Computed values

According to r2SCAN+rVV10, glassy Si0.89B0.06Al0.05O0.87N0.71 (remark: a learned potential made the glass) has a harmonic lattice specific heat CV at 500 K of 0.976 J g⁻¹ K⁻¹ and a harmonic lattice specific heat CV at 600 K of 1.05 J g⁻¹ K⁻¹.

At the r2SCAN+rVV10 level, glassy ZrO2–SiO2–TiO2 (35 mol% ZrO2, 33 mol% SiO2, 32 mol% TiO2) (remark: a learned potential made the glass) shows a density (d) of 3.864 g/cc, a Young's modulus of 100.647 GPa, an average coordination number of the cations of 5.210, an average bond length d_avg of 1.931 angstrom and a per-atom formation energy of -3.279 eV atom⁻¹.

According to r2SCAN with HSE06's shift, glassy In2O3–Ga2O3–Al2O3 (59 mol% In2O3, 22 mol% Ga2O3, 19 mol% Al2O3) (remark: a learned potential made the glass) has an index of refraction (n) for 633 nm light of 1.980.

At the r2SCAN+rVV10 level, glassy (ZrO2)0.414(HfO2)0.299(La2O3)0.149(MgO)0.138 (remark: a learned potential made the glass; this method failed its lab check; its conductivities tend to be low) shows a κAF at 100 K of 0.415 W m-1 K-1, a κAF at 150 K of 0.578 W m-1 K-1, a κAF at 200 K of 0.696 W m-1 K-1, a κAF at 250 K of 0.778 W m-1 K-1, a κAF at 400 K of 0.904 W m-1 K-1 and a κAF at 500 K of 0.942 W m-1 K-1.

At the DFT (r2SCAN) level, a-Co61Ga20Zr19 (at.%) (remark: a learned potential made the glass; this method failed its lab check) shows a vibrational contribution to the thermal conductivity at 300 K of 0.81 W m-1 K-1.

According to r2SCAN with HSE06's shift, glassy (ZnO)0.667(SiO2)0.292(In2O3)0.042 (remark: a learned potential made the glass) has an index of refraction (n) for 633 nm light of 1.813.

According to r2SCAN+rVV10, glassy In17Ge15Se68 (at.%) (remark: a learned potential made the glass; this method failed its lab check; its conductivities tend to be low) has a κAF at 100 K of 0.140 W m-1 K-1, a κAF at 150 K of 0.148 W m-1 K-1, a κAF at 200 K of 0.152 W m-1 K-1, a κAF at 250 K of 0.154 W m-1 K-1, a κAF at 400 K of 0.156 W m-1 K-1 and a κAF at 500 K of 0.157 W m-1 K-1.

According to hybrid DFT (HSE06), glassy Si0.57Ta0.43O1.23N0.66 (remark: a learned potential made the glass) has a calculated band gap including tail states of 3.659 eV.

According to DFT (r2SCAN), a-Fe90Ta10 (remark: a learned potential made the glass) has a density (d) of 8.979 g/cc, a mean coordination number ⟨r⟩ of 12.7, an average bond length d_avg of 2.633 angstrom and a per-atom formation energy of 0.138 eV atom⁻¹.

At the r2SCAN+rVV10 level, glassy Si0.88La0.12O0.55N0.93 (remark: a learned potential made the glass) shows a density (d) of 3.413 g/cc, a Young's modulus of 157.168 GPa, an average coordination number of the cations of 4.343, an average bond length d_avg of 1.873 angstrom and a per-atom formation energy of -1.823 eV atom⁻¹.

According to r2SCAN+rVV10, glassy H10Si90 (ρ = 2.313 g/cm³) (remark: a learned potential made the glass) has a harmonic lattice specific heat CV at 500 K of 0.869 J g⁻¹ K⁻¹ and a harmonic lattice specific heat CV at 600 K of 0.895 J g⁻¹ K⁻¹.

According to r2SCAN with HSE06's shift, glassy (Ta2O5)0.527(Ga2O3)0.259(HfO2)0.214 (remark: a learned potential made the glass) has a calculated optical band gap Eg from the Tauc plot of 4.790 eV and an index of refraction (n) for 633 nm light of 2.016.